Computed values

r2SCAN meta-GGA gives a dilute W solute in hexagonal B1 Co6 Si2 (space group P$\bar{6}$2m) an enthalpy of dissolution per W atom of 0.73 eV, an enthalpy of solution of W at saturation of 1.22 eV and a W impurity relaxation volume Ω$_{rel}$ of 5.9 Å3.

r2SCAN meta-GGA predicts that a dilute W solute in monoclinic Co4 Fe1 Ga1 (space group C2/m) has an enthalpy of dissolution per W atom of 0.72 eV, an enthalpy of solution of W at saturation of 0.72 eV and a W impurity relaxation volume Ω$_{rel}$ of 4.4 Å3.